Calculated properties

a-InGaZnO₄ model prepared by cooling at 270 K/ps, O atom (bonded to 1 Ga and 2 Zn; 3.49 Å from the defect) at an O vacancy (charge 0; the missing O was bonded to 1 In, 1 Ga and 2 Zn; nearest metals In at 1.6 Å, Zn at 1.8 Å, Ga at 2.3 Å, Zn at 2.8 Å and Ga at 3.4 Å); DFT-r2SCAN (remark: not checked against measurements; a learned potential made the glass; with the core hole its sign may differ); initial-state O 1s binding-energy shift (relative to its element's mean in the defect-free film): 0.05 eV; initial-state O 1s binding-energy shift (relative to the same atom without the defect): -0.16 eV
LaF₃(0001) surface, reaction La* + F* + HNMe2(g) → La(NMe2)* + HF(g) at a top La atom (originally bonded to 9 F), 1.33 nm^2 surface supercell; ωB97M-V//r²SCAN+rVV10 (remark: not checked against measurements); reaction energy of the ligand's uptake: 1.75 eV